DFT results

We ran r²SCAN on an O atom (bonded to 1 Ga and 3 Zn; 3.78 Å from the defect) at interstitial H (charge +1; as a hydroxyl; nearest metals Zn at 2.5 Å, Zn at 2.6 Å, Zn at 2.6 Å, In at 2.7 Å and In at 3.2 Å) in amorphous InGaZnO4 of low density (5.24 g/cm³) (remark: not checked against measurements; a learned potential made the glass; includes a lasting rearrangement of the glass; without the cell's charged background, about 0.2 eV higher per unit of positive charge; with the core hole its sign may differ) and found that its initial-state O 1s binding-energy shift (relative to its element's mean in the defect-free film) is -0.03 eV and its initial-state O 1s binding-energy shift (relative to the same atom without the defect) is -0.04 eV.